r2SCAN+rVV10 gives tetrakis(dimethylamido)zirconium adsorbed on a full inhibitor layer of aniline (bound by aniline → C6H6N* + ½ H2; 2.0 per nm²) on bare W(110) surface (surface cell area 1.48 nm²) (remark: its electronic state is in doubt) a minimum H(molecule)–W(surface) distance of 2.41 Å, a precursor Zr height relative to the top of the undisturbed layer (highest heavy atom) of 3.3 Å and a net Bader charge of the adsorbed molecule of -0.02 e.